Simulation summary

DFT (r2SCAN) predicts that Th3AsN3 (space group R-3) has a net magnetic moment of 0.00 μB/atom.

DFT (r2SCAN) gives LiNbO3-type LiUO3 a net magnetic moment of 0.00 μB/atom.

r2SCAN+U gives iron(II) orthosilicate (space group Pnma) a net magnetic moment of 0.00 μB/atom.

DFT (r2SCAN) gives TiMnFe4 (space group F-43m) a net magnetic moment of 1.89 μB/atom.